antipolar orthorhombic Pbca ZrO₂ with a cerium cation fraction of 6.25%, clamped to the polar phase's (001) plane at +1% biaxial strain, in its own lowest orientation, one quasi-random Zr30Ce2O64 cell
functional: r²SCAN+rVV10
remark: not checked against measurements
shortest edge of the pseudocubic cell: 5.021 Å
middle edge of the pseudocubic cell: 5.139 Å
longest edge of the pseudocubic cell: 5.341 Å

Y-substituted Pbca ZrO₂ (antipolar orthorhombic), Y/(all cations) = 6.25%, compensating O vacancy site fraction = 1.56%, clamped to the polar phase's (111) plane at -2% biaxial strain, in its own lowest orientation, one quasi-random Zr30Y2O63 cell
functional: r²SCAN+rVV10
remark: not checked against measurements
shortest edge of the pseudocubic cell: 5.015 Å
middle edge of the pseudocubic cell: 5.078 Å
longest edge of the pseudocubic cell: 5.232 Å

tetragonal (P42/nmc) ZrO₂ doped with Ge on 3.12% of the cation sites, plus uncompensated vacancies on 3.12% of the O sites, stress-free, one quasi-random Zr31GeO62 cell
functional: DFT (r2SCAN)
remark: not checked against measurements
shortest edge of the pseudocubic cell: 5.093 Å
middle edge of the pseudocubic cell: 5.093 Å
longest edge of the pseudocubic cell: 5.219 Å

Al-substituted Pbca HfO₂ (antipolar orthorhombic), Al/(all cations) = 6.25%, compensating O vacancy site fraction = 1.56%, clamped to the polar phase's (111) plane at +2% biaxial strain, in its own lowest orientation, one quasi-random Hf30Al2O63 cell
functional: DFT-PBEsol
remark: not checked against measurements
shortest edge of the pseudocubic cell: 5.033 Å
middle edge of the pseudocubic cell: 5.051 Å
longest edge of the pseudocubic cell: 5.241 Å

antipolar orthorhombic (Pbca) ZrO2 with Ce on 6.25% of the cation sites, stress-free, one quasi-random Zr30Ce2O64 cell
functional: DFT (LDA)
shortest edge of the pseudocubic cell: 5.017 Å
middle edge of the pseudocubic cell: 5.057 Å
longest edge of the pseudocubic cell: 5.226 Å

tetragonal Hf₀.₅Zr₀.₅O₂ (P42/nmc), clamped to the polar phase's (011) plane at +1% biaxial strain, in its own lowest orientation, one quasi-random Hf16Zr16O64 cell
functional: DFT-PBEsol
remark: not checked against measurements
shortest edge of the pseudocubic cell: 5.052 Å
middle edge of the pseudocubic cell: 5.052 Å
longest edge of the pseudocubic cell: 5.295 Å

monoclinic (P21/c) HfO2 with Si on 6.25% of the cation sites, clamped to the polar phase's (111) plane at +3% biaxial strain, in its own lowest orientation, one quasi-random Hf30Si2O64 cell
functional: DFT (LDA)
remark: not checked against measurements
shortest edge of the pseudocubic cell: 4.906 Å
middle edge of the pseudocubic cell: 5.102 Å
longest edge of the pseudocubic cell: 5.219 Å

non-polar orthorhombic (Pbcn) HfO2 with N on 6.25% of the anion sites and compensating vacancies on 3.12% of the O sites, stress-free, Hf32O58N4 cell
functional: r²SCAN+rVV10
remark: not checked against measurements
shortest edge of the pseudocubic cell: 4.974 Å
middle edge of the pseudocubic cell: 5.190 Å
longest edge of the pseudocubic cell: 5.604 Å

tetragonal (P42/nmc) Hf0.5Zr0.5O2 with S on 6.25% of the anion sites, stress-free, one quasi-random Hf16Zr16O60S4 cell
functional: r²SCAN+rVV10
remark: not checked against measurements; the tetragonal cell is distorted, and is tetragonal only on average
shortest edge of the pseudocubic cell: 5.146 Å
middle edge of the pseudocubic cell: 5.170 Å
longest edge of the pseudocubic cell: 5.290 Å

monoclinic (P21/c) HfO2 with Pr on 6.25% of the cation sites and compensating vacancies on 1.56% of the O sites, stress-free, one quasi-random Hf30Pr2O63 cell
functional: DFT (r2SCAN)
remark: not checked against measurements
shortest edge of the pseudocubic cell: 5.139 Å
middle edge of the pseudocubic cell: 5.221 Å
longest edge of the pseudocubic cell: 5.311 Å

antipolar orthorhombic (Pbca) Hf0.5Zr0.5O2 with Ga on 6.25% of the cation sites and compensating vacancies on 1.56% of the O sites, clamped to the polar phase's (111) plane at -2% biaxial strain, in its own lowest orientation, one quasi-random Hf15Zr15Ga2O63 cell
functional: DFT (LDA)
remark: not checked against measurements
shortest edge of the pseudocubic cell: 4.921 Å
middle edge of the pseudocubic cell: 4.985 Å
longest edge of the pseudocubic cell: 5.139 Å

non-polar orthorhombic (Pbcn) HfO2 with Ce on 12.5% of the cation sites, with the dopants clustered on neighbouring sites, stress-free, Hf28Ce4O64 cell
functional: r²SCAN+rVV10
shortest edge of the pseudocubic cell: 4.999 Å
middle edge of the pseudocubic cell: 5.219 Å
longest edge of the pseudocubic cell: 5.659 Å

tetragonal (P42/nmc) ZrO2 with Sc on 12.5% of the cation sites and compensating vacancies on 3.12% of the O sites, stress-free, one quasi-random Zr28Sc4O62 cell
functional: r²SCAN+rVV10
remark: not checked against measurements
shortest edge of the pseudocubic cell: 5.075 Å
middle edge of the pseudocubic cell: 5.077 Å
longest edge of the pseudocubic cell: 5.149 Å

Hf₀.₅Zr₀.₅O₂:Al,Ga (antipolar Pbca, Al = 3.12% of cations, Ga = 3.12% of cations, compensating V_O = 1.56% of O sites), stress-free, one quasi-random Hf15Zr15AlGaO63 cell
functional: DFT (r2SCAN)
remark: not checked against measurements
shortest edge of the pseudocubic cell: 5.015 Å
middle edge of the pseudocubic cell: 5.076 Å
longest edge of the pseudocubic cell: 5.225 Å

antipolar orthorhombic Pbca ZrO₂ with a titanium cation fraction of 6.25%, clamped to the polar phase's (111) plane at 0% biaxial strain, in its own lowest orientation, one quasi-random Zr30Ti2O64 cell
functional: r²SCAN+rVV10
remark: not checked against measurements
shortest edge of the pseudocubic cell: 5.020 Å
middle edge of the pseudocubic cell: 5.070 Å
longest edge of the pseudocubic cell: 5.252 Å

t-Hf₀.₅Zr₀.₅O₂:Sr (P42/nmc) with 6.25% Sr on the cation sublattice and 3.12% charge-compensating V_O on the O sublattice, clamped to the polar phase's (001) plane at 0% biaxial strain, in its own lowest orientation, one quasi-random Hf15Zr15Sr2O62 cell
functional: r²SCAN+rVV10
remark: not checked against measurements; the tetragonal cell is distorted, and is tetragonal only on average
shortest edge of the pseudocubic cell: 5.046 Å
middle edge of the pseudocubic cell: 5.105 Å
longest edge of the pseudocubic cell: 5.275 Å

monoclinic ZrO₂ (P21/c) with 6.25% of its metal sites occupied by Ge and 1.56% of its O sites empty, the vacancies being uncompensated, stress-free, one quasi-random Zr30Ge2O63 cell
functional: DFT-PBEsol
remark: not checked against measurements
shortest edge of the pseudocubic cell: 5.118 Å
middle edge of the pseudocubic cell: 5.195 Å
longest edge of the pseudocubic cell: 5.308 Å

t-ZrO₂:Ga (P42/nmc) with 6.25% Ga on the cation sublattice and 1.56% charge-compensating V_O on the O sublattice, clamped to the polar phase's (001) plane at -3% biaxial strain, in its own lowest orientation, one quasi-random Zr30Ga2O63 cell
functional: DFT-PBEsol
remark: not checked against measurements
shortest edge of the pseudocubic cell: 4.890 Å
middle edge of the pseudocubic cell: 5.090 Å
longest edge of the pseudocubic cell: 5.222 Å

t-Hf₀.₅Zr₀.₅O₂:Gd (P42/nmc) with 12.5% Gd on the cation sublattice and 3.12% charge-compensating V_O on the O sublattice, clamped to the polar phase's (111) plane at -2% biaxial strain, in its own lowest orientation, one quasi-random Hf14Zr14Gd4O62 cell
functional: DFT-PBEsol
remark: not checked against measurements; the tetragonal cell is distorted, and is tetragonal only on average; nearer to cubic than to tetragonal
shortest edge of the pseudocubic cell: 5.090 Å
middle edge of the pseudocubic cell: 5.112 Å
longest edge of the pseudocubic cell: 5.124 Å

(Sc, Ta)-codoped t-ZrO₂ (P42/nmc) with dopants on 6.25% and 6.25% of cation sites, respectively, stress-free, one quasi-random Zr28Sc2Ta2O64 cell
functional: r²SCAN+rVV10
remark: not checked against measurements
shortest edge of the pseudocubic cell: 5.071 Å
middle edge of the pseudocubic cell: 5.073 Å
longest edge of the pseudocubic cell: 5.199 Å

Ba-substituted Pbca Hf₀.₅Zr₀.₅O₂ (antipolar orthorhombic), Ba/(all cations) = 9.38%, compensating O vacancy site fraction = 4.69%, stress-free, one quasi-random Zr15Hf14Ba3O61 cell
functional: r²SCAN+rVV10
remark: not checked against measurements
shortest edge of the pseudocubic cell: 5.069 Å
middle edge of the pseudocubic cell: 5.146 Å
longest edge of the pseudocubic cell: 5.286 Å

non-polar orthorhombic (Pbcn) Hf0.5Zr0.5O2 with Te on 3.12% of the cation sites, stress-free, one quasi-random Zr16Hf15TeO64 cell
functional: DFT-PBEsol
remark: not checked against measurements
shortest edge of the pseudocubic cell: 4.955 Å
middle edge of the pseudocubic cell: 5.208 Å
longest edge of the pseudocubic cell: 5.700 Å

antipolar orthorhombic (Pbca) ZrO₂ co-doped with 3.12 cat.% Lu and 3.12 cat.% Ta, stress-free, one quasi-random Zr30LuTaO64 cell
functional: DFT-PBEsol
remark: not checked against measurements
shortest edge of the pseudocubic cell: 5.022 Å
middle edge of the pseudocubic cell: 5.072 Å
longest edge of the pseudocubic cell: 5.247 Å

P21/c monoclinic Hf₀.₅Zr₀.₅O₂ with 6.25% Gd and 3.12% Ti cation-site substitution and 1.56% compensating O-site vacancies, stress-free, one quasi-random Zr15Hf14Gd2TiO63 cell
functional: DFT (LDA)
remark: not checked against measurements
shortest edge of the pseudocubic cell: 5.098 Å
middle edge of the pseudocubic cell: 5.169 Å
longest edge of the pseudocubic cell: 5.236 Å